Computed values

Formula, Space group, Case, Theory, Remark, Result
"Br-covered CoSi2(111), Si-Co-Si trilayer terminated (16.4 Br per nm², starting from the bare surface)", -, surface area of 1.10 nm² per cell, RPBE//r²SCAN+rVV10, "a rebuilt layer, which a real surface needn't reach; r2SCAN+rVV10's magnetism here may be an artefact", work function 4.86 eV; Δφ vs. the unmodified surface -0.19 eV
"Cl-adsorbed Pd(100) (θ = 0.8 Cl/nm², initially adsorbate-free surface)", -, surface area of 1.21 nm² per cell, rev-vdW-DF2//r²SCAN+rVV10, its electronic state is in doubt; r2SCAN+rVV10 missed its lab check on level shifts; r2SCAN+rVV10's magnetism here may be an artefact, work function 5.41 eV; Δφ vs. the unmodified surface 0.02 eV
AuAl2, "Fm-3m, No. 225", "free-standing wire, 0.57 nm across and running along [110],, wire stoichiometry Al4Au2, 6 atoms in the 1D unit cell", r2SCAN meta-GGA, "this method missed its lab check on elements' work functions; partly reconstructed from the ideal cut; magnetic here, unlike the bulk, perhaps spuriously; counted from a Fermi level inside its gap", work function 4.47 eV
"S-adsorbed W(110) (θ = 4.7 S/nm², initially adsorbate-free surface)", -, surface area of 0.85 nm² per cell, r²SCAN+rVV10, this method missed its lab check on level shifts, work function 4.98 eV; Δφ vs. the unmodified surface 0.04 eV